According to vdW-DF-cx, the (100) surface of CaRhPtGa2 [P4/nmm, No. 129] (8.5-Å-thick slab) has an E_vac − EF of 4.2 eV.
According to CAM-B3LYP, a neutral O-site vacancy (site 1 of 4) in Na2SVO4F3 [P-1, No. 2] (44 atoms/cell) (remark: doubtful) has a calculated largest gap near EF of 6.804 eV.